DFT results

Task: estimate the GGA-PBEsol result for a neutral Ni vacancy defect (Vac(Ni)) (site 1 of 2) in MnNi6Zn [P-6m2] (24-site supercell).
Answer: DOS near EF (about ±0.4 eV) 1.184 states/eV per atom, spin polarisation in the vicinity of the Fermi level -13.28 %, net μ_spin per cell 16.35 μ_B and highest spin moment of any atom 3.116 μ_B

Q: What does r²SCAN give for Sn incorporated on the vanadium sublattice (Sn(V)) in alpha-copper(II) orthovanadate (1 out of 4)?
A: The cell length a is 5.121 Å, the b is 5.488 Å, the lattice parameter c is 6.514 Å, the mean dopant-site bond length (CN = 4) is 1.965 Å and the change in average atomic volume is 1.302 %.

Q: What does HSE give for a neutral S vacancy defect (Vac(S)) (site 1 of 3) in Y6BS5 [C2/m] (36-site supercell)?
A: The DOS near EF (about ±0.4 eV) is 0.282 states/eV per atom.

Measurements on undoped CdF2 (Fm-3m) find a band gap of 8.0 eV (approximate).
Q: What does HSE give for Ga incorporated on the Cd sublattice (Ga(Cd)) in CdF2 (cadmium(II) fluoride) [P4_2/mnm] (1 out of 8)?
A: The computed widest band gap in the vicinity of the Fermi level is 4.518 eV and the computed HOMO-LUMO gap is 0.000 eV.

Q: What does HSE give for the (100) surface of Cs2PdH4 [P42/mnm] (9.2 Å film)?
A: The electron affinity (EA) is 0.95 eV.

Q: What does HISS give for Ca4Ag3Bi [R-3m]?
A: The volume is 27.8 Å^3/atom.

Q: What does HSE give for FePtPdNi [R3m] (remark: doubtful: it includes the strain energy of another functional's geometry)?
A: The enthalpy of formation is -0.24 eV atom⁻¹.

Task: estimate the OFR2 result for Cl substituting for S (3-fold site) in LaCr6S8 [R-3] (1 in 16).
Answer: DOS near EF (about ±0.4 eV) 0.403 states/eV per atom

Task: estimate the GGA-PBEsol result for LiAg4Zn4 [I4/mmm].
Answer: enthalpy of formation -0.11 eV atom⁻¹

Experimentally, undoped ZnS (8H, P63mc) has a band gap of 3.83 eV.
Task: estimate the HSE result for vanadium incorporated on the Zn sublattice (site 2 of 4) in 8H-zinc(II) sulfide (1 out of 24) (remark: doubtful).
Answer: computed widest band gap in the vicinity of the Fermi level 1.511 eV

Q: What does GGA-PBEsol give for CuAgHgSnTe4 [C2]?
A: The volume is 31.0 Å^3/atom.

Task: estimate the rVV10 result for WTlOBr4 [C2/m].
Answer: DOS near EF (about ±0.4 eV) 0.591 states/eV per atom